Compound; Symmetry; Method; Volume [Å^3/atom]
PtCoGeSi; No. 31; HSEsol+SOC; 13.5
HfZrZn; No. 194; BEEF-vdW; 19.9